Within PBEsol ΔSCF on r2SCAN+rVV10 geometries, a surface Zr atom (bonded to 6 O, and to O of the adsorbate; 1.7 Å below the adsorbate-free surface's top heavy atom) beside reacted BuPO3H2 (split into C4H10O3P (on Zr) and H (on O)) on hydroxylated monoclinic ZrO2(-111) surface (4.5 bridging OH/nm²) (coverage 0.75 per nm²) (remark: its lab check passed, but had no case like this; other products may be lower; less sure for a transition metal in a compound) is found to have a XPS chemical shift of Zr 3d5/2 from the substrate component of 0.10 eV.